compound	symmetry	theory	bulk modulus [GPa]
ZnAlGaSe2S2	P222	r²SCAN	55
Mg2MnNi3	P6_3/mmc	PET-OMat-S (machine-learned potential)	86
Cu4Ge	I4/m	r²SCAN	148
Y4SiGeS2	I-4m2	PBEsol	82
BeZn2SeTe2	P3m1	PBEsol	57
Ti5TaIn4	P4/mmm	PBEsol	114
Rb2KNb3O9	P3m1	N12	99
MgTi2Mo	P4/mmm	PET-OMAD-S (machine-learned potential)	88
CsPbIBr2 (cesium lead iodide dibromide)	Pmn2_1	PET-MAD-S 1.6 (machine-learned potential)	14
pyrochlore-type scandium pyrosilicate	-	PBEsol	256
α-Y2NCl3	-	PBEsol	67
SrCaZrPbO6	R3	HSE06	141
Pt4Pd3Sb	I4/mmm	PET-OMat-S (machine-learned potential)	184
Sc9Al3O2	P-3m1	r²SCAN	91
Ni2InTe	Pbcm	PBEsol	117
IrCu3Al6	P3m1	PET-OMAD-S (machine-learned potential)	117
Ba5Ga2Al3Sn	P-6m2	PET-MAD-S 1.6 (machine-learned potential)	34
HgZn4SeS3Te	Pm	Stillinger-Weber (force field)	86
Ge2HfTiO6	R3m	MACE-MPA-0 (machine-learned potential)	99
La2S3 (lanthanum(III) sulfide)	R-3c	r²SCAN	59
TiNbSi	P-62m	PBEsol	181
Cd3HgMg4S2Se6	Cm	PET-OMAD-S (machine-learned potential)	50
Al3B4N6As	R3m	MACE-MPA-0 (machine-learned potential)	217
Y3IrAg2	P-3m1	PET-OMat-S (machine-learned potential)	83
Ir5Pt3Ni2	Cm	SevenNet-l3i5 (machine-learned potential)	236
Ti3WCu2	P4/mmm	PBEsol	156
MgLaAu2Zn2	C2/m	PBEsol	87
Rh3NiZn4	P4/mmm	PET-OMat-S (machine-learned potential)	162
Ca2MgHg3O6	C2/m	r²SCAN	85
VCrMnGe	F-43m	MACE-MPA-0 (machine-learned potential)	173
ScCoPdAl	F-43m	PBEsol	141
Sr3In4Al2	C2/m	MACE-MPA-0 (machine-learned potential)	36